Computed values

PBE0 run on monoclinic Hf1 S3 Se3 Sn1 Zr1 (space group Cm) finished: onset of the high-absorption region (α ≥ 10/μm) = 2.657 eV, optical reflectance for 589 nm light = 27.67 %, refractive index at 589 nm = 3.219, refractive index at 193 nm = 2.870, extinction coefficient at 193 nm = 1.529
r²SCAN run on trigonal Mg3 S6 Se2 Zn5 (space group P3m1) finished: formation enthalpy = -1.2 eV per atom
GGA-PBEsol run on tetragonal Fe2 Na1 Sb2 (space group I4/mmm), +0.8% [100] uniaxial strain finished: net magnetization = 0.8 μB per atom
EV93 run on C4H6N6O3 (space group C2/c), +2.4% biaxial strain in the (001) plane (remark: doubtful) finished: m_h* (harmonic average over directions) = 5.698 m₀
GGA-PBEsol run on monoclinic Ge4 Si7 Sn1 (space group Cm), (010) biaxial strain, ε = -1% finished: unit cell dimension a = 14.53 Å, b-axis length = 3.961 Å, c lattice constant = 9.353 Å, ρ = 3.889 g cm⁻³, average distance from each atom to its closest neighbor = 2.382 Å, shortest Si–neighbor distance in the first coordination shell = 2.322 Å
HSE run on trigonal Cd2 Mg1 Se2 Te1 (space group P3m1) finished: computed minimum vertical band gap = 1.634 eV, m_h* (harmonic average over directions) = 0.377 m₀, median energy of optical excitations = 5.859 eV
r²SCAN run on tetragonal Ga4 Mo1 Ti1 V1 (space group I-4m2) finished: cell volume per atom = 15 Å³ per atom
GGA-PBEsol run on tetragonal Cd4 Mn1 Rh2 (space group P4/mmm), using the MnRh2Ga4 cell parameters finished: net magnetization = 0.0 μB per atom